Calculated properties

Calculations on NiAgCu3 in #160 with PET-OMat-S (machine-learned potential) yield a formation energy of 0.1 eV per atom.
Calculations on La5InSc2O12 in #1 with SevenNet-l3i5 (machine-learned potential) yield a formation energy of -3.2 eV per atom.